Calculated properties

## Nb₉VO₂₅ in #85
r2SCAN+rVV10 results
calculated density: 4.52 g/cc
decomposition energy ΔEd (compound minus competing phases): 4 meV per atom
E_coh per atom: 6.78 eV/atom